| Compound | Symmetry | Theory | Result | expt. |
|---|---|---|---|---|
| ZrIrSi | P-62m | r2SCAN | density 10.38 g/cm³; mean distance to the nearest neighbour 2.619 Å; lattice constant a 6.860 Å; lattice constant c 3.668 Å; mean distance from the Si site to its 4 nearest neighbours 2.567 Å | - |
| Ag2ZnSiS4 | I-4 | PBEsol | density 4.504 g/cm³; mean distance to the nearest neighbour 2.256 Å; lattice constant a 5.600 Å; lattice constant c 10.29 Å; mean distance from the Ag site to its 4 nearest neighbours 2.506 Å | Ag2ZnSiS4 (monoclinic, Pc): density 4.366 g/cm³ (calculated from X-ray cell) |
| Zn2P2O7 | P21/c | r2SCAN | density 4.262 g/cm³; mean distance to the nearest neighbour 1.605 Å; lattice constant a 4.530 Å; lattice constant b 9.760 Å; lattice constant c 5.434 Å; β of the conventional cell 98.74 ° | Zn2P2O7 (α, C2/c): density 4.13 g/cm³ (single crystal, X-ray density, X-ray diffraction) |
| Zn4NiCuGa2 | P4/mmm | r2SCAN | density 7.826 g/cm³; mean distance to the nearest neighbour 2.530 Å; lattice constant a 4.674 Å; lattice constant c 5.082 Å; mean distance from the Zn site to its 14 nearest neighbours 2.827 Å | - |
| Cu2SnSb | Amm2 | PBEsol | density 8.414 g/cm³; mean distance to the nearest neighbour 2.584 Å; lattice constant a 4.011 Å; lattice constant b 3.805 Å; lattice constant c 9.506 Å; mean distance from the Cu site to its 8 nearest neighbours 2.719 Å | - |
| PbCdTe2 | P4/mmm | r2SCAN | density 8.117 g/cm³; mean distance to the nearest neighbour 3.222 Å; lattice constant a 4.151 Å; mean distance from the Cd site to its 10 nearest neighbours 3.305 Å | - |
| KTaO2 | R3m | PBEsol | density 8.381 g/cm³; mean distance to the nearest neighbour 2.254 Å; lattice constant a 2.981 Å; lattice constant c 19.46 Å; mean distance from the K site to its 6 nearest neighbours 2.604 Å | - |
| Pd5Al2 | C2/c | r2SCAN | density 9.509 g/cm³; mean distance to the nearest neighbour 2.540 Å; lattice constant a 12.59 Å; lattice constant b 4.517 Å; lattice constant c 7.268 Å; β of the conventional cell 97.82 ° | - |